| formula | space group | case | theory | remark | result |
|---|---|---|---|---|---|
| trigonal TiCoSi | P31m, trigonal | point defect Rh_Si (next to 6 Co and 3 Ti), 1-in-9 replacement | r2SCAN | - | density of states N(E) averaged over approximately E_F ± 0.4 eV 0.659 states/eV per atom |
| triclinic Pd7Al3 | P-1, triclinic | - | r2SCAN | - | density of states N(E) averaged over approximately E_F ± 0.4 eV 0.293 states/eV per atom |
| hexagonal Fe6BGe2 | P-62m, hexagonal | neutral point defect V_Fe (13-fold site), 27-atom supercell | r2SCAN | - | density of states N(E) averaged over approximately E_F ± 0.4 eV 0.486 states/eV per atom; spin polarisation near the Fermi level -58.07 %; total spin magnetic moment of the cell 38.38 μ_B; highest spin moment of any atom 2.525 μ_B |
| monoclinic Ni3GeSi2 | P21/m, monoclinic | neutral point defect V_Ge, 24-atom supercell | LDA | - | density of states N(E) averaged over approximately E_F ± 0.4 eV 0.281 states/eV per atom |
| cubic Au7Bi | Fm-3m, cubic | neutral point defect H_i, 32-atom supercell | vdW-DF2 | - | density of states N(E) averaged over approximately E_F ± 0.4 eV 0.298 states/eV per atom |
| trigonal HfTiI6 | P-31m, trigonal | neutral point defect V_I, 24-atom supercell | LDA | - | density of states N(E) averaged over approximately E_F ± 0.4 eV 0.571 states/eV per atom; spin polarisation near the Fermi level 58.67 %; total spin magnetic moment of the cell 3.006 μ_B; highest spin moment of any atom 1.243 μ_B |
| Mn5Si3-type Zr5Si3 | P63/mcm, hexagonal | point defect In_Si, 1-in-12 replacement | HSE03 | - | density of states N(E) averaged over approximately E_F ± 0.4 eV 0.417 states/eV per atom |
| monoclinic Sc4BBrCl4 | C2/m, monoclinic | neutral point defect B_i, 30-atom supercell | r2SCAN | - | density of states N(E) averaged over approximately E_F ± 0.4 eV 0.321 states/eV per atom |
| orthorhombic Sr2Au4ZnSi3 | C222, orthorhombic | point defect Al_Si (5-fold site), 1-in-9 replacement | r2SCAN+SOC | - | density of states N(E) averaged over approximately E_F ± 0.4 eV 0.368 states/eV per atom |
| tetragonal Zr4PtAg | P4/mmm, tetragonal | point defect Cu_Pt, 1-in-4 replacement | PBEsol | - | density of states N(E) averaged over approximately E_F ± 0.4 eV 0.681 states/eV per atom |
| rhombohedral BaPd2Bi3 | R-3m, rhombohedral | neutral point defect H_i, 24-atom supercell | vdW-DF2 | - | density of states N(E) averaged over approximately E_F ± 0.4 eV 0.412 states/eV per atom |
| orthorhombic Ni5InSn2 | Cmmm, orthorhombic | - | GAM | - | density of states N(E) averaged over approximately E_F ± 0.4 eV 0.610 states/eV per atom |
| BaMg11Zn | P-1 | neutral Zn-on-Mg antisite (next to 2 Ba, 9 Mg and 1 Zn), 26-atom cell | HSE12 | - | density of states N(E) averaged over approximately E_F ± 0.4 eV 0.366 states/eV per atom |
| tetragonal TaNbIn | I4mm, tetragonal | - | mBEEF | - | density of states N(E) averaged over approximately E_F ± 0.4 eV 0.780 states/eV per atom |
| tetragonal Mg2Sc2Ir4B | I4/mmm, tetragonal | point defect N_B, 1-in-4 replacement | HSEsol | - | density of states N(E) averaged over approximately E_F ± 0.4 eV 0.172 states/eV per atom |
| SrPd2Zn | C2/m | neutral Zn vacancy (site 2 of 2), 36-atom cell | HSE06 | - | density of states N(E) averaged over approximately E_F ± 0.4 eV 0.278 states/eV per atom |
| trigonal Au3CuSn4 | P-3m1, trigonal | - | PBEsol+D3(BJ) | - | density of states N(E) averaged over approximately E_F ± 0.4 eV 0.362 states/eV per atom |
| cubic La6NiSn2 | Fm-3m, cubic | point defect Cu_Ni, 1-in-4 replacement | HISS | - | density of states N(E) averaged over approximately E_F ± 0.4 eV 0.855 states/eV per atom |
| famatinite-type Cu3SbSe4 | - | - | HSEsol | doubtful: the average over energy may be far from the value at the Fermi level itself, and can even change the other way | density of states N(E) averaged over approximately E_F ± 0.4 eV 0.124 states/eV per atom |
| trigonal Pt5Se8Te2 | P-3m1, trigonal | point defect Br_Se (site 3 of 4), 1-in-24 replacement | r2SCAN+D3(BJ)-ATM | - | density of states N(E) averaged over approximately E_F ± 0.4 eV 0.261 states/eV per atom |
| cubic MgRhNiIn | F-43m, cubic | neutral point defect H_i, 32-atom supercell | HISS | doubtful | density of states N(E) averaged over approximately E_F ± 0.4 eV 0.311 states/eV per atom |
| orthorhombic Co2MgSi | Immm, orthorhombic | - | MS0 | - | density of states N(E) averaged over approximately E_F ± 0.4 eV 0.473 states/eV per atom |
| tetragonal La2Pd3InSn4 | P-4m2, tetragonal | neutral point defect V_Pd (5-fold site), 30-atom supercell | PBEsol | - | density of states N(E) averaged over approximately E_F ± 0.4 eV 0.458 states/eV per atom |
| tetragonal FeGa5 | I4/mcm, tetragonal | - | BEEF-vdW | - | density of states N(E) averaged over approximately E_F ± 0.4 eV 0.557 states/eV per atom; spin polarisation near the Fermi level -36.45 %; highest spin moment of any atom 1.171 μ_B |
| rhombohedral EuAl3B4O12 | R32, rhombohedral | - | PBEsol | - | density of states N(E) averaged over approximately E_F ± 0.4 eV 0.464 states/eV per atom; spin polarisation near the Fermi level 85.35 %; highest spin moment of any atom 6.090 μ_B |
| orthorhombic Mg3Pd3Ga2 | Cmcm, orthorhombic | - | HSE12s | - | density of states N(E) averaged over approximately E_F ± 0.4 eV 0.298 states/eV per atom |
| MnAl6 | Cmcm | - | WC | - | density of states N(E) averaged over approximately E_F ± 0.4 eV 0.334 states/eV per atom |
| hexagonal LuFe4B | P6/mmm, hexagonal | point defect O_B, 1-in-6 replacement | PBEsol | - | density of states N(E) averaged over approximately E_F ± 0.4 eV 0.864 states/eV per atom; spin polarisation near the Fermi level -21.23 %; total spin magnetic moment of the cell 42.16 μ_B; highest spin moment of any atom 2.358 μ_B |
| triclinic CaPdZn11 | P-1, triclinic | point defect Al_Zn (next to 1 Ca, 1 Pd and 12 Zn), 1-in-22 replacement | HSE06 | - | density of states N(E) averaged over approximately E_F ± 0.4 eV 0.281 states/eV per atom |
| Sr2CaNbO6 | P21/c | neutral Nb vacancy, 40-atom cell | r2SCAN | - | density of states N(E) averaged over approximately E_F ± 0.4 eV 0.242 states/eV per atom |
| orthorhombic FeCoB2 | Amm2, orthorhombic | +2% biaxial strain in the (100) plane, indexed on the ordered cell | BLYP | - | density of states N(E) averaged over approximately E_F ± 0.4 eV 0.717 states/eV per atom; spin polarisation near the Fermi level -19.45 %; highest spin moment of any atom 0.998 μ_B |
| trigonal Ti6NO | P-31c, trigonal | - | PBEsol | - | density of states N(E) averaged over approximately E_F ± 0.4 eV 0.740 states/eV per atom; Voigt–Reuss–Hill shear modulus 94.12 GPa; E_VRH 236.7 GPa; elastic stiffness coefficient c11 282.7 GPa; elastic stiffness coefficient c12 98.73 GPa; elastic stiffness coefficient c13 92.38 GPa |